subsurface sulfur occupying an interstitial position in Si-terminated IrSi(011) (axes b < a < c, 1.3 S atoms/nm², most stable site up to 2.15 Å deep) was studied in RPBE on rescaled rev-vdW-DF2 geometries (remark: the same calculation in rev-vdW-DF2 missed its lab check on pure metals; metastable, as a structure with a displaced host atom lies over 1 eV lower), where its absorption energy (μ_S = E(H$_{2}$S) − E(H$_{2}$), gas-phase references, exothermic negative) equals 3.08 eV and its energy relative to adsorbed S equals 3.80 eV.
Ag replacing Ga in beta-Ga$_{2}$O$_{3}$ (charge -1, spin 1/2, on the Ga site with 6 O at a mean 2.00 Å, about C1 symmetry, nucleus: Ga with 6 O at 1.90 to 2.09 Å, 3.08 Å from the atom with the most spin) was studied in r²SCAN on HSE06 geometries, where its nuclear quadrupole coupling constant (NQCC) of gallium-69 equals 7.66 MHz and its N↑ − N↓ in the atom's Voronoi cell equals -0.001 electrons.
Within HSE06 ΔSCF on r²SCAN+rVV10 geometries, a Hf atom (in C6H18HfN3; bonded to 3 N, and to 3 O of the surface) of the adsorbed product of the step O-H* + Hf(NMe2)4 → O-Hf(NMe2)3* + HNMe2 on ZrO$_{2}$(001) (monoclinic, hydroxylated, bridging OH at 7.5 nm⁻²) (adsorbate coverage of 0.93 per nm²) (remark: its lab check passed, but had no case like this; its calibration, in a metal, may not carry over; the product may have lower forms; less sure for a transition metal in a compound) is found to have a Hf 4f7/2 BE (vs. E$_{vac}$ of the adsorbate-free surface, one-point calibration to experiment) of 20.41 eV.
Within r²SCAN on r²SCAN+rVV10 geometries, an N atom (in C11H24HfN3; bonded to 2 C and Hf; accepting an H bond from O) of reacted HfCp(NMe2)3 (turned into C11H24HfN3 (with H from the slab, on Hf and O)) on hydroxylated monoclinic HfO2(001), with 7.6 bridging OH per nm² (coverage 0.95 per nm²) (remark: other products may be lower) is found to have a Q$_{Bader}$ of N (ground state) of -1.28 e, a Bader atomic charge q(N) in the core-hole final state, hole charge counted of -1.20 e and a screening electrons gained by the adsorbate with the core hole (Bader count, which overstates charge transfer) of 0.18.
Within DD-PBE0, interstitial O in a-InGaZnO$_{4}$ at a reduced density of 4.75 g/cm³ (at a site where it rests at charge 0 as a peroxide ion, with O bonded to Ga at 1.91 Å, In at 2.21 Å, and O bonded to Zn at 2.06 Å, In at 2.22 Å, Fermi level at the conduction band minimum, against ½O2) (remark: a learned potential made the glass; not checked against measurements, and a related check on crystals missed; one site in one model; a lower form exists) is found to have an E$_{f}$ (q = 0) of 0.79 eV.
the gas-phase protolysis Ni(acac)2 + HN(CH3)2 → Ni(N(CH3)2)(acac) + Hacac (Hacac: acetylacetone (enol), acac: acetylacetonate) was studied in PBE0-D3(BJ)//ωB97X-D3(BJ) (remark: the same calculation in ωB97M-V missed its lab check on transition metals' reaction enthalpies; a ground state's spin is unsure), where its H(products) − H(reactants) at 298 K equals 104.1 kJ mol⁻¹.
Within LAK on r²SCAN geometries, an O atom (bonded to 4 In; 2.85 Å from the defect) at an O vacancy with one H 3.4 Å away (charge -1; as H on metal; the missing O was bonded to 3 In and 1 Zn; the metals nearest to the vacant site are In at 1.7 Å, In at 2.0 Å, In at 2.4 Å, In at 2.5 Å and Zn at 3.7 Å) in amorphous In-Zn mixed oxide with a molar In-to-Zn ratio of 5:1 (remark: such values missed their lab check; a learned potential made the glass; the structure isn't a minimum in HSE06; it may ionize in a larger cell; metals trap two of the electrons, and in HSE06 such forms are almost never as stable as charge +1) is found to have a C_Q (e²qQ/h) of ¹⁷O of -3.92 MHz.
Within r²SCAN+rVV10//rev-vdW-DF2, the splitting of surface-bound AlCl₃ into surface-bound AlCl₂ and Cl on the Al/Rh-terminated (110) face of RhAl already carrying 15.8 adsorbed rhodium atoms per square nanometer (lateral cell area: 1.01 nm²) (remark: the same calculation in rev-vdW-DF2 missed its lab check on clean surfaces' barriers) is found to have a transition-state energy referenced to the vapor-phase reactant of -2.76 eV.
Al(C$_{2}$H$_{5}$)$_{3}$* → Al(C$_{2}$H$_{5}$)$_{2}$* + C$_{2}$H$_{5}$* over IrAl(110) terminated by Al and Ir, C$_{2}$H$_{5}$ precoverage 3.9 nm⁻² (in-plane cell area 1.02 nm²) was studied in harmonic transition-state theory on rev-vdW-DF2 (remark: this method missed its lab check on clean surfaces' barriers; an adsorbed state may be short-lived; it may split as it lands; may be too fast, as any rise to the separated fragments isn't counted), where its log10 k$_{fwd}$ (s⁻¹) at 200 °C equals 9.6, its log10 k$_{fwd}$ (s⁻¹) at 300 °C equals 10.1 and its log10 k$_{fwd}$ (s⁻¹) at 400 °C equals 10.4.
Within DD-PBE0 on HSE06 geometries, a S substitutional in c-Si (charge +1, spin 1/2, about Td symmetry, nucleus: Si with 4 Si at 2.36 to 2.37 Å, 5.87 Å from the atom with the most spin, mean of 12 alike) (remark: the isotropic part lacks core polarization) is found to have an isotropic part of the ²⁹Si hyperfine tensor of -12.5 MHz and an anisotropic HF interaction constant b for ²⁹Si (defined by A∥ = a + 2b) of -0.40 MHz.
Within HSE06 ΔSCF on HSE06+D3(BJ) geometries, a W atom (bonded to 5 S at 2.37 to 2.40 Å; 2.4 Å from the defect's centre; 3.0 Å into the monolayer WS2 from the other interface) at an S vacancy (charge 0; 1.5 Å into the monolayer WS2 from the interface) in a stack of amorphous HfO$_{2}$/monolayer WS$_{2}$ stack (remark: atoms' shifts narrowly missed their lab check; one small model of the interface) is found to have a chemical shift of the W 4f line relative to its mean in defect-free monolayer WS$_{2}$ of -0.06 eV.
An ordered monolayer of the phosphonic acid C8H19O3P (R-PO(OH)2 → RPO3* + H2, R = octyl) on bare RuAl(110) (3.99 molecules per nm², 1 per cell) was studied in rev-vdW-DF2 (remark: this kind of calculation missed its lab check; r2SCAN+rVV10's magnetism here may be an artefact), where its z$_{max}$(molecules) − z$_{max}$(uncoated surface), excluding H atoms equals 10.2 angstrom.
the reaction Al(CH3)I* → AlI* + CH3* on Al/Cu-terminated θ-CuAl2(101) was studied in rev-vdW-DF2 (remark: this method missed its lab check), where its activation energy from the adsorbed reactant equals 0.72 eV.
Hf replacing Al paired with an Al monovacancy in theta-Al$_{2}$O$_{3}$ (charge 0, spin 1, on the Al site with 4 O at a mean 1.77 Å and the Al site with 4 O at a mean 1.77 Å, about Cs symmetry, nucleus: Al with 6 O at 1.86 to 2.02 Å, 1.89 Å from the atom with the most spin, mean of 2 alike) was studied in DD-PBE0 on HSE06 geometries (remark: the ground state is unsure), where its quadrupole coupling constant C$_{Q}$(²⁷Al) equals 2.62 MHz and its N↑ − N↓ in the atom's Voronoi cell equals -0.005 electrons.
the dissociation of adsorbed MoOF$_{4}$ into adsorbed MoOF$_{3}$ and F on CO-precovered Mo(110) (10.7 CO per nm²) (in-plane cell area 1.12 nm²) was studied in harmonic transition-state theory on RPBE//rev-vdW-DF2 (remark: any barrier to entering the layer is left out; may be too fast, as any rise to the separated fragments isn't counted), where its log10 of the reactive sticking coefficient at 300 °C, neglecting site blocking by the layer equals -18.2.
a Ga dangling bond with three N back-bonds plus an added Cl atom near the interface between Si$_{3}$N$_{4}$ and the polar faces of Al$_{0.25}$Ga$_{0.75}$N (depth 0.6 Å in Al$_{0.25}$Ga$_{0.75}$N from interface 1 between metal-polar (0001) Al$_{0.25}$Ga$_{0.75}$N and Si$_{3}$N$_{4}$) was studied in TASK (remark: one site in one model; a metastable level in HSE06; the glass itself may hold the carrier; a lower structure may be missing; the passivant also bonds to other atoms; the carrier is trapped on other atoms nearby; the same calculation in HSE06 missed its lab check), where its trap energy E$_{T}$ − E$_{V}$ for the +1/0 transition, with respect to the Al$_{0.25}$Ga$_{0.75}$N valence band equals 0.38 eV.
Sn replacing Ti in rhombohedral BaO$_{3}$Ti was studied in r2SCAN (remark: this charge state isn't settled), where its nearest-neighbour Sn–O distance, charge state +1 equals 2.06 angstrom and its Sn displacement from the ideal lattice site, charge state +1 equals 0.11 angstrom.
Within PBEsol ΔSCF on HSE06 geometries, an O atom (bonded to 3 In at 2.08 to 2.19 Å; 3.0 Å from the defect's centre; 3.1 Å into the amorphous In2O3 from the interface) at an In vacancy with added 3 H (charge +2; 3.5 Å into the amorphous In2O3 from the interface) in a stack of a-HfO$_{2}$ on a-In$_{2}$O$_{3}$ (remark: atoms' shifts narrowly missed their lab check; one small model of the interface; includes a wider rearrangement of the stack) is found to have an O 1s chemical shift relative to the same atom in the absence of the defect of 0.16 eV, an O 1s core-level shift in the initial-state approximation, with respect to the same atom in the absence of the defect of 0.06 eV and a final-state component of the O 1s CLS vs. the same atom in the defect-free cell of 0.10 eV.
Within HSE06, F replacing O paired with Zr replacing La in hexagonal La$_{2}$O$_{3}$ (P-3m1) (charge -1, spin 1/2, on the O site with 6 La at a mean 2.73 Å, about C1 symmetry, nucleus: O with 4 La at 2.31 to 2.38 Å, 2.38 Å from the atom with the most spin) (remark: the cell is far too small for this state) is found to have an oxygen-17 hyperfine interaction tensor eigenvalue closest to zero of 1.48 MHz, a principal component of A(¹⁷O) with the second-largest magnitude of 1.61 MHz, a ¹⁷O principal hyperfine coupling constant (largest in magnitude) of -9.72 MHz and a core correction A$_{1c}$ to the ¹⁷O Fermi-contact hyperfine coupling of 2.65 MHz.
Within rev-vdW-DF2 on r²SCAN+rVV10 geometries, the reaction S-S + NH3 → S-NH2 + H-S of one molecule with one S-S bond in amorphous phase of GeS$_{2}$ (at one 2.06 Å bond picked as typical, with the attacked S bonded to 2 S, and the leaving S to 1 S and 1 Ge at an angle of 96° to the bond) (remark: not checked against measurements; a learned potential made the glass) is found to have an energy of the unreacted molecule adjacent to the bond vs. the isolated molecule and guest-free glass of -0.46 eV.
Within r²SCAN ΔSCF on r²SCAN+rVV10 geometries, a C atom (in C3H9Si; bonded to 3 H and Si; one of 3 alike) of the adsorbed product of the step SiHMe3 → SiMe3* + H* on clean Cu(111) (adsorbate coverage of 1.14 per nm²) (remark: its lab check passed, but had no case like this; the product may have lower forms) is found to have a BE(C 1s) relative to the Fermi edge with single-line experimental calibration of 283.56 eV.
Tc replacing Ti in rutile (O$_{2}$Ti) (net magnetization 0 μB (q = +3), 1 μB (q = +2)) was studied in DD-r²SCAN (remark: depends on the cell's size; such values missed their lab check), where its reorganization energy in charge state +3, from the optimized geometry of charge state +2 equals 0.87 eV, its Huang–Rhys factor for lattice relaxation after the charge-state change +2 → +3, evaluated in charge state +3 equals 14, its energy of the effective phonon mode at charge +3, 1D configuration coordinate for the +3/+2 transition equals 53 meV, its reorganization energy in charge state +2, from the optimized geometry of charge state +3 equals 0.90 eV, its Huang–Rhys factor for lattice relaxation after the charge-state change +3 → +2, evaluated in charge state +2 equals 15 and its energy of the effective phonon mode at charge +2, 1D configuration coordinate for the +3/+2 transition equals 52 meV.
Within RPBE//r²SCAN+rVV10, the reaction 1/2 Cl2(g) → Cl(surface) on initially clean β-Si$_{3}$N$_{4}$(10-10) with 6.0 Cl/nm² adsorbed (surface area of 1.32 nm² per cell) (remark: not checked against measurements; a rebuilt layer, which a real surface needn't reach) is found to have a mean energy change of the reaction on going from 4.5 nm⁻² to this coverage of -0.50 eV.
An In atom (bonded to 5 O; 3.51 Å from the defect) at interstitial H (charge -1; as a hydroxyl; nearest metals Zn at 2.3 Å, Zn at 2.3 Å, Zn at 2.5 Å, Zn at 2.6 Å and Zn at 2.8 Å) in amorphous mixed oxide of indium, gallium and zinc in the atomic proportions 2:1:3 was studied in LAK on r²SCAN geometries (remark: such values missed their lab check, which had only other elements; a learned potential made the glass; metals trap two of the electrons, and in HSE06 such forms are almost never as stable as charge +1; includes a lasting rearrangement of the glass), where its QCC C_Q for In-115 equals 209 MHz.